Compound & Symmetry & Case & Functional & Remark & Result \\
\hline
nitrogen-on-oxygen substitutional defect in amorphous indium-gallium-zinc oxide (In:Ga:Zn molar ratio of 1:4:1) & - & O site originally coordinated by Ga (1.82 Å), Zn (1.96 Å) and In (2.08 Å) & HSE06 (relaxed in HSE06) & a learned potential made the glass; not checked against measurements, and a related check on crystals missed; one site in one model & incorporation energy of ½N₂ into the O vacancy (initial charge 0, final charge -1, Fermi energy at the CBM, negative if exothermic) 0.66 eV; incorporation energy of ½N₂ into the O vacancy (initial charge +2, final charge -1, Fermi energy at the CBM, negative if exothermic) -1.10 eV \\
molybdenum & Im-3m & uniaxial tension along [100] superimposed on a constant hydrostatic pressure of 8 GPa, other stress components relaxed, stress and strain relative to the hydrostatic state & DFT-PBEsol & not checked against measurements & ideal strength in tension (first peak of the true stress vs. strain curve) 32.1 GPa; engineering tensile strain at peak stress 12.5 % \\
amorphous multicomponent oxide with In, Ga and Zn cations in a mole ratio of 3:1:2 & - & Zn atom (bonded to 5 O; 3.73 Å from the defect) at an O vacancy (charge 0; the missing O was bonded to 2 In, 1 Ga and 1 Zn; nearest metals In at 1.5 Å, In at 1.7 Å, Ga at 2.3 Å, Zn at 2.9 Å and Ga at 3.4 Å) & HSE06 on r2SCAN geometries & such values missed their lab check; a learned potential made the glass; includes a lasting rearrangement of the glass & ⁶⁷Zn quadrupolar coupling constant C_Q 14.9 MHz \\
amorphous multicomponent oxide with In, Ga and Zn cations in a mole ratio of 2:1:1 & - & O atom (bonded to 1 In and 2 Ga; 3.37 Å from the defect) at an O vacancy (charge +2; the missing O was bonded to 1 In, 1 Ga and 2 Zn; nearest metals Zn at 1.9 Å, In at 2.4 Å, Zn at 2.8 Å, Ga at 2.8 Å and Ga at 3.6 Å) & HSE06 on r2SCAN geometries & such values missed their lab check; a learned potential made the glass; includes a lasting rearrangement of the glass & ¹⁷O quadrupolar coupling constant C_Q 3.83 MHz \\
bare W(110) & - & bis(ethylbenzene)molybdenum adsorbed on a full inhibitor layer of ethanol (bound by EtOH → C2H5O* + ½ H2; 6.7 per nm²), less one molecule per cell,, 1.48 nm² cell & r2SCAN+rVV10 & not checked against measurements; a better pose may have been missed; the reference layer relaxed to a lower form & energy change on adsorption of the intact molecule (negative if bound) -0.52 eV \\
substrate-free ZrO₂ film 5 cation layers thick, cut parallel to the (-101) plane of the monoclinic P21/c crystal & - & bare surfaces & HSE06 on r2SCAN+rVV10 geometries & not checked against measurements & surface formation energy (mean of both faces) 1.35 J/m²; relative energy ΔE referenced to monoclinic P21/c bulk 597.3 meV per cation; magnitude of the vacuum-level offset between the two faces 0.00 eV \\
copper & Fm-3m & hydrogen atoms inserted at random interstitial positions, mean over directions with stationary atoms, 2.9 defects for every 100 sites of the host lattice & PBEsol + Kubo-Greenwood & not checked against measurements & electrical resistivity in the T → 0 limit 3.5 uOhm cm; residual electrical resistivity normalized by defect concentration 1.2 μΩ cm per % of sites \\
aqueous conversion of [Ce(SO4)(H2O)7]⁺ (dodecahedral, doublet, ligand bound by 1 sulfuryl O) to [Ce(SO4)(H2O)7]⁺ (capped square antiprismatic, doublet, ligand bound by 2 sulfuryl O) & - & ligand, in any protonation state: sulfate & ωB97M-V/SMD//B3LYP-D4 with no outer waters & not checked against measurements & ΔG°(25 °C) 0.4 kJ/mol \\
metathesis reaction Co(CH₂CHCH₂)(CO)₃ + Si₂H₆ → CoH(CO)₃ + CH₂CHCH₂SiH₂SiH₃ in the gas phase & - & - & PBE0-D3(BJ)//ωB97X-D3(BJ) & not checked against measurements; DFT didn't confirm the whole path; a structure keeps a stray imaginary mode; part of the path wasn't followed, so the barrier may be higher & singlet TS enthalpy at 298 K with respect to the isolated reactants 118.3 kJ/mol \\
dissociative electron attachment to gas-phase Ag(O₂CH) giving O₂CH⁻ and Ag & - & - & PBE0-D3(BJ)//ωB97X-D3(BJ) & not checked against measurements & thermochemical threshold at 0 K -0.46 eV \\
the reactant complex of the gas-phase ligand exchange TaI5 + Al(C2H5)3 → Ta(C2H5)I4 + Al(C2H5)2I & - & singlet & PBE0-D3(BJ)//ωB97X-D3(BJ) & not checked against measurements & H(298 K) − ΣH(free reactants, 298 K) -47.8 kJ/mol \\
unsupported (100) nanosheet comprising 6 cationic layers of antipolar Pbca-HfO₂ & - & indices based on a 10.0 × 5.2 × 5.0 Å unit cell, -3% in-plane biaxial strain, no adsorbates & HSE06 on r2SCAN+rVV10 geometries & not checked against measurements; it may have no barrier to the lower form; only metastable; the k-mesh can miss a band edge & VBM depth below the mean vacuum level of the two faces 8.50 eV; electron affinity averaged over both surfaces 3.21 eV; calculated E_gap (counting any surface states) 5.29 eV \\